First-principles data

[rev-vdW-DF2] In2Ta3Se6 [P-6m2]: net magnetic moment = 0.0 μB per atom